Computed values

LaInS₃ in P2₁/m by DFT-r2SCAN => formation energy from the elements -1.61 eV/atom
Zr₄CBi₂N in P3̄m1 by DFT-r2SCAN => formation energy from the elements -0.92 eV/atom
Rh₅Pt₆Zn in Immm by DFT-r2SCAN => formation energy from the elements -0.12 eV/atom
MgCu4P2 in P42/mnm by DFT-r2SCAN => formation energy from the elements -0.26 eV/atom